Formula & Symmetry & Case & Theory & Remark & Result \\
\hline
ordered W$_{0.5}$Mo$_{0.5}$Al$_5$ & #149 & neutral vacant Al site (VAl) (site 2 of 5), 36-atom supercell & PBE & - & density of states within about 0.4 eV of the Fermi level 0.282 states/eV per atom \\
Sc$_2$In & #194 & - & PBEsol & - & formation energy -0.44 eV per atom \\
Si4Ge3C & P-43m & neutral C interstitial, 32-atom cell, from the pure elements & MACE-MPA-0 (machine-learned potential) & - & formation energy 1.33 eV \\
InBPSb(11$\bar{2}$0) slab & #156 & film thickness 7.8 Å & r2SCAN & doubtful: it includes the strain energy of another functional's geometry & surface energy 0.49 J/m² \\
TaNbVCN$_2$ & #6 & - & PET-OMat-S (machine-learned potential) & - & formation energy -0.71 eV per atom \\
FeCoNi2 & Pmmm & (110) surface, 6.0 Å film & PBEsol & - & net magnetic moment 1.45 μB per atom \\
Rb$_2$SnI$_6$ & #225 & - & LDA & - & bulk modulus 24 GPa \\
SiCO4 & P1 & - & GLLB-SC & - & calculated widest gap near the Fermi level 10.80 eV; calculated gap between filled and empty levels 10.80 eV \\
LaPd2In & P63/mmc & Pb substituting for In, 1 in 8 & r2SCAN+rVV10 & doubtful: it includes the strain energy of another functional's geometry & substitution energy 0.43 eV \\
TiN & #194 & - & LDA & - & density of states within about 0.4 eV of the Fermi level 0.375 states/eV per atom \\
HfGeTe$_4$(110) slab & #36 & film thickness 3.8 Å & PBE & - & electron affinity 3.74 eV \\
AuCuIn$_8$(010) slab & #21 & film thickness 6.1 Å & AM05 & - & work function 3.87 eV \\
Hg$_4$TiGeSe$_8$ & #5 & - & PBE0 & - & calculated band gap 2.21 eV \\
CaC$_2$-I(110) slab & - & film thickness 16.2 Å & r2SCAN & - & electron affinity 3.41 eV \\
InAl$_2$AsSb$_2$(100) slab & #119 & film thickness 8.6 Å & MACE-MPA-0 (machine-learned potential) & - & surface energy 0.45 J/m² \\
NiCuSi(110) slab & #216 & film thickness 3.8 Å & PBEsol & - & mean distance to the nearest neighbour 2.285 Å; distance between the film's outermost nuclei 2.104 Å; shortest distance between two atoms 2.228 Å \\